DFT results

AgHg2InSeS3 (Cm) | DFT-HSE06 | alloy formation enthalpy from the I-42m parent compounds AgHg2InS4 and AgHg2InSe4: 2.522 meV/atom